DFT results

When Ge(TeO3)2 (P21/c, #14) is calculated with DFT-r2SCAN, the phononic thermal conductivity κph parallel to the crystallographic a axis at 300 K from the BTE at the r2SCAN level is 11.19 W/m·K, the lattice thermal conductivity along the b axis at 300 K (BTE, r2SCAN) is 4.55 W/m·K, the c-axis lattice thermal conductivity at 300 K from the Boltzmann transport equation with r2SCAN is 7.32 W/m·K, the thermal-conductivity-weighted median phonon mean free path at 300 K from r2SCAN BTE calculations is 59.4 nm, the average LTC at 300 K excluding isotope scattering, from r2SCAN Boltzmann transport calculations is 7.45 W/m·K and the 4ph scattering rate Γ_4ph normalised by the total rate for heat-carrying modes at 300 K (BTE with r2SCAN force constants) is 6.0 %.

We ran DFT-r2SCAN on CdSe2O5 (C2/c, #15) and found that its computed Eg^dir is 3.74 eV.

We ran G₀W₀@r2SCAN, with spin-orbit coupling where it matters, averaged at 300 K, over all directions on alpha-NbO2 and found that its average electron effective mass (G0W0) is 2.14 m_0.

We ran G₀W₀@r2SCAN, with spin-orbit coupling where it matters, at 300 K on Ga3AlP4 (I-42m, #121) and found that its p-type DOS effective mass md* at the G₀W₀ level is 0.97 m_0.

We ran DFT-r2SCAN on 1T-TaTe2 (P-3m1, #164) and found that its spectral width of the hyperbolic region is 0.00 eV, its CIELAB chroma C*ab is 5, its perceptual lightness L* is 64, its a* is 5, its CIELAB yellow-blue coordinate b* is 3 and its minimum plasma energy over polarizations is 2.71 eV.

When Ti4NbC4 (I4/m) is calculated with DFT-r2SCAN, the superconducting gap variation over the Fermi surface (r2SCAN) is 62 %, the r2SCAN superconducting coherence length in the clean limit is 202 nm, the London magnetic penetration depth of the defect-free crystal from r2SCAN is 65 nm, the electron–phonon coupling constant times mean square phonon energy in r2SCAN is 1107 meV² and the logarithmic average phonon frequency ω_log in r2SCAN is 34.0 meV.

We ran r2SCAN, from the optical spectrum on Ir3Te2Se6 (R-3, #148) and found that its Drude plasma frequency is 2.36 eV.

When Ag2CrF8 (P-1) is calculated with DFT-HSE06, the computed Eg^dir is 1.94 eV.

When Mn2TiO4 (Pnma, #62) is calculated with r2SCAN+U, the r2SCAN+U BTE phonon MFP at 50% thermal conductivity accumulation at 300 K is 9.8 nm and the r2SCAN+U BTE 4ph share of heat-carrying phonon scattering at T = 300 K is 16.6 %.

When Cu2MnTe3 (Fdd2, #43) is calculated with DFT-r2SCAN, the density ρ is 5.85 g/cm³, the energy relative to the most stable decomposition products is 64 meV atom⁻¹, the cohesive energy (E_coh) is 3.17 eV/atom and the DOS at the Fermi level is 0.70 per eV per atom.

When SrCuSF (P4/nmm) (carriers: electrons, per-atom: 0.02) is calculated with DFT-r2SCAN, the r2SCAN superconducting transition temperature at a doping of 0.02 electrons per atom is 0.0 K, the superconducting Tc from an anisotropic r2SCAN calculation with 0.02 extra electrons/atom is 0.0 K, the electron-phonon coupling strength calculated with r2SCAN for 0.02 added electrons per atom is 0.24 and the logarithmic average phonon frequency ω_log at a doping of 0.02 electrons per atom in r2SCAN is 15.4 meV.

When MgHg2Se3 (Imm2, #44) is calculated with strained cells' stresses (r2SCAN+rVV10), the longitudinal elastic modulus (AMSET input) is 70 GPa.